DFT results

Q: What does r2SCAN give for a (0001) slab of Al2CS [R-3m]?
A: The ionisation energy is 5.8 eV.

Task: estimate the r²SCANh result for LuGa28Al3O48 [P1].
Answer: V/N 10 Å³/atom